Crystal  Symmetry  Case  Method  Remark  Result
La2Pd6Al  R-3m  (0001) surface, 11.6 Å film  LDA  -  density of states within about 0.2 eV of the Fermi level 0.349 states/eV per atom
Rb2TiF5 (rubidium titanium fluoride)  #71  (010) face, 15.8 Å film  HSE06  doubtful: it includes the strain energy of another functional's geometry  surface energy 0.5 J/m2
Nb5C2 (niobium carbide)  #2  neutral missing Nb atom (v(Nb)) (site 1 of 3), 28-atom cell, C-rich  r²SCAN+D3(BJ)  doubtful: it includes the strain energy of another functional's geometry  defect formation energy 3.7 eV
LiTcF6  Fm-3m  neutral Tc vacancy, 32-atom cell  PBEsol  -  density of states within about 0.4 eV of the Fermi level 1.431 states/eV per atom
La-Pt-Ga compound LaPtGa2  #63  -  r²SCAN+SOC  -  density of states within about 0.2 eV of the Fermi level 0.575 states/eV per atom
beta-BeH2O2  -  Se-on-O substitution (Se(O)) (site 2 of 2), 1 in 16  HSE06  -  lattice constant a 4.896 Å; lattice constant b 4.696 Å; lattice constant c 7.292 Å; mean distance from the doped site to its nearest neighbour 1.452 Å; change in volume per atom 13.98 %
YScAs (yttrium scandium arsenide)  #129  -  r²SCAN+SOC  -  energy of formation -1.2 eV/atom
Sc2NiAl4Ge2 (scandium nickel aluminum germanide)  #139  (101) face, 7.8 Å film  HSEsol  -  computed band gap 0.0 eV
Hf2S3Te  #12  sheet, 4 layers  r²SCAN-L  -  ionization energy 5.1 eV
Sc2PbZrO6 (scandium lead zirconium oxide)  #31  neutral missing Zr atom (v(Zr)), 40-atom cell, from the pure elements  SevenNet-l3i5 (machine-learned potential)  -  defect formation energy 10.0 eV
CuNCO  #11  -  rev-vdW-DF2  doubtful  volume 13 Å³/atom
InClBr2  #5  -  PET-OMAD-S+D3(BJ) (machine-learned potential)  -  volume 28 Å³/atom